Task: estimate the r²SCAN result for cubic MnSTe (space group F$\bar{4}$3m) (lattice fixed to that of ReSTe).
Answer: lowest optical-branch frequency at the BZ center (negative for an imaginary mode) 90.80 cm-1

Task: estimate the AM05 result for tetragonal Ca$_5$Ga (space group P4/mmm).
Answer: ΔE$_f$ -0.14 eV atom⁻¹

Task: estimate the vdW-DF2 result for trigonal NbSnS$_2$Se$_2$ (space group P$\bar{3}$m1).
Answer: ΔE$_f$ -0.67 eV atom⁻¹

Q: What does HSE06 give for tetragonal BaMgGa$_2$Al (space group I$\bar{4}$m2)?
A: The lowest optical-branch frequency at the BZ center (negative for an imaginary mode) is 96.75 cm-1.

Task: estimate the HSE06 result for hexagonal Hf$_2$SiO (space group P6$_3$/mmc).
Answer: bulk modulus B$_0$ 176 GPa

Task: estimate the BEEF-vdW result for trigonal InPCl$_6$ (space group P312) (remark: without LO-TO splitting).
Answer: highest Γ-point phonon frequency 322 cm-1

Q: What does SevenNet-l3i5 (machine-learned potential) give for 2H-AuAlO$_2$ (space group P6$_3$/mmc)?
A: The atomic volume is 11.5 Å³ per atom.

Q: What does HSE06 give for tetragonal Cs$_2$CaMgAs$_2$ (space group P$\bar{4}$m2)?
A: The calculated VBM–CBM gap is 1.87 eV.